DFT results

YGaF6 (Fm-3m), +1% biaxial strain in the (001) plane by PET-MAD-S 1.6+D3(BJ) (machine-learned potential) => mean atomic volume 17.0 Å3/atom